Calculated properties

Task: estimate the AM05 result for SiPd2 in I4/mmm.
Answer: density of states within about 0.4 eV of the Fermi level 0.334 states/eV per atom

Task: estimate the r²SCAN+rVV10 result for Sb8Te3 in R-3m.
Answer: density of states within about 0.4 eV of the Fermi level 0.182 states/eV per atom

Q: What does r²SCAN+D3(BJ) give for C13H6Se12 in P-1 (cell parameters taken from C13H6S12)?
A: The density of states within about 0.4 eV of the Fermi level is 0.052 states/eV per atom.

Q: What does DFT-PBEsol give for Sr3TiAl2O9 in P-3m1 (uniaxially strained by +3% along [0001])?
A: The density of states within about 0.4 eV of the Fermi level is 0.560 states/eV per atom, the energy relative to the unstrained cell is 7.381 meV/atom and the uniaxial stress, positive in tension is 7.187 GPa.

Q: What does vdW-DF3-opt2 give for ZrTaCoNi3 in Cm (ordered Cm structure with 42% unlike-atom pairs)?
A: The density of states within about 0.4 eV of the Fermi level is 1.144 states/eV per atom.

Task: estimate the DFT-PBEsol result for Ni2Pd4Au3In3 in P3m1.
Answer: density of states within about 0.4 eV of the Fermi level 0.582 states/eV per atom

Q: What does DFT (LDA) give for Y3TaCo8 in R3m?
A: The density of states within about 0.4 eV of the Fermi level is 1.386 states/eV per atom and the largest spin moment on one atom is 0.005 μB.

Task: estimate the DFT (LDA) result for Nb2WVS8 in Pmm2.
Answer: density of states within about 0.4 eV of the Fermi level 0.625 states/eV per atom and largest spin moment on one atom 0.000 μB